We ran LDA on NpS in Fm-3m (+2.4% biaxial strain in the (001) plane) and found that its lowest optical phonon frequency at Γ (imaginary shown as negative) is 283.4 cm⁻¹.
We ran EAM (force field) on Pd8Cu3 in C2/m and found that its lowest optical phonon frequency at Γ (imaginary shown as negative) is 62.81 cm⁻¹.
When SrK₆F₈ in #148 is calculated with PET-MAD-S 1.6 (machine-learned potential), the lowest optical phonon frequency at Γ (imaginary shown as negative) is 51.62 cm⁻¹.
When Cs₂KRbS₆ in #8 is calculated with PET-OMAD-S (machine-learned potential), the lowest optical phonon frequency at Γ (imaginary shown as negative) is 42.80 cm⁻¹.
We ran PET-OMat-S+D3(BJ) (machine-learned potential) on half-Heusler YNiBi (+2% biaxial strain in the (001) plane, other dimensions held) and found that its lowest optical phonon frequency at Γ (imaginary shown as negative) is 139.0 cm⁻¹.
When HfMnIrSn in #216 is calculated with BLYP, the lowest optical phonon frequency at Γ (imaginary shown as negative) is 134.8 cm⁻¹.
When PdNbSe in #198 is calculated with MACE-MPA-0 (machine-learned potential), the lowest optical phonon frequency at Γ (imaginary shown as negative) is 51.45 cm⁻¹.
We ran MACE-MPA-0 (machine-learned potential) on Ti₃Mo₂Al in #123 and found that its lowest optical phonon frequency at Γ (imaginary shown as negative) is 96.28 cm⁻¹.
When TaSe₅ in #63 is calculated with rVV10, the lowest optical phonon frequency at Γ (imaginary shown as negative) is 21.97 cm⁻¹.
We ran GGA-PBEsol on ScBi₂O₄Cl in #123 and found that its lowest optical phonon frequency at Γ (imaginary shown as negative) is 50.64 cm⁻¹.
We ran SevenNet-l3i5 (machine-learned potential) on Mn3Co4Sn in P4/mmm and found that its lowest optical phonon frequency at Γ (imaginary shown as negative) is 97.20 cm⁻¹.
We ran rigid-ion Morse (force field) on NiGeO3 in R-3 and found that its lowest optical phonon frequency at Γ (imaginary shown as negative) is 169.2 cm⁻¹.
We ran rVV10 on C₁₂H₄I₄O₂S₄ in #2 (at 1.5 GPa) and found that its lowest optical phonon frequency at Γ (imaginary shown as negative) is 43.30 cm⁻¹.
We ran SevenNet-0 (machine-learned potential) on Ti₃Pt₃GeSi₂ in #44 and found that its lowest optical phonon frequency at Γ (imaginary shown as negative) is 51.11 cm⁻¹.
When Ag₇Al in #139 is calculated with GFN1-xTB (tight binding), the lowest optical phonon frequency at Γ (imaginary shown as negative) is 63.62 cm⁻¹.
When KInSe in #63 is calculated with GGA-PBEsol, the lowest optical phonon frequency at Γ (imaginary shown as negative) is 49.96 cm⁻¹.
When Ba₂HgMoO₆ in #225 is calculated with vdW-DF3-opt1, the lowest optical phonon frequency at Γ (imaginary shown as negative) is -133.6 cm⁻¹.
We ran GGA-PBEsol on ScInAl₂N₄ in #156 (-3% uniaxial strain along [0001], other dimensions held) and found that its lowest optical phonon frequency at Γ (imaginary shown as negative) is 85.57 cm⁻¹, its average ε∞ is 5.860 and its zero-frequency electronic refractive index (directional average) is 2.421.
When TiNb3Co2Si4 in C2 is calculated with PET-OMat-S (machine-learned potential), the lowest optical phonon frequency at Γ (imaginary shown as negative) is -52.05 cm⁻¹.
We ran GGA-PBEsol on GaAl₄N₂As₃ in #119 and found that its lowest optical phonon frequency at Γ (imaginary shown as negative) is 61.38 cm⁻¹.
When AuIn3As2S2 in P-4m2 is calculated with LDA, the lowest optical phonon frequency at Γ (imaginary shown as negative) is -25.34 cm⁻¹.
We ran GFN1-xTB (tight binding) on Al₇GaP₂As₆ in #25 and found that its lowest optical phonon frequency at Γ (imaginary shown as negative) is 47.52 cm⁻¹.
When Pt₃Cu₂Al in #65 is calculated with r²SCAN, the lowest optical phonon frequency at Γ (imaginary shown as negative) is 74.32 cm⁻¹.
When UGeS in #139 is calculated with GGA-PBEsol, the lowest optical phonon frequency at Γ (imaginary shown as negative) is 80.82 cm⁻¹.
We ran PET-OMat-S (machine-learned potential) on Fe3Pd2Pt4Ni3 in P2/m and found that its lowest optical phonon frequency at Γ (imaginary shown as negative) is 71.03 cm⁻¹.
When Zr6PtSn in Pm-3 is calculated with PET-OMAD-S (machine-learned potential), the lowest optical phonon frequency at Γ (imaginary shown as negative) is 87.21 cm⁻¹.
When Nb₃Co₂Cu in #123 is calculated with HSE, the lowest optical phonon frequency at Γ (imaginary shown as negative) is 85.19 cm⁻¹.
We ran PET-MAD-S 1.6 (machine-learned potential) on BeHgSi₂N₄ in #21 and found that its lowest optical phonon frequency at Γ (imaginary shown as negative) is 62.66 cm⁻¹.
When MgSc3C in Cmmm is calculated with MACE-MPA-0 (machine-learned potential), the lowest optical phonon frequency at Γ (imaginary shown as negative) is 104.0 cm⁻¹.
When AuGaClBr₃ in #1 is calculated with PET-OMAD-S (machine-learned potential), the lowest optical phonon frequency at Γ (imaginary shown as negative) is 20.62 cm⁻¹.
We ran GFN1-xTB (tight binding) on Cu₃BrI₂ in #44 and found that its lowest optical phonon frequency at Γ (imaginary shown as negative) is 54.09 cm⁻¹.
We ran SevenNet-0 (machine-learned potential) on ScRu2GeSi in I4mm and found that its lowest optical phonon frequency at Γ (imaginary shown as negative) is 83.84 cm⁻¹.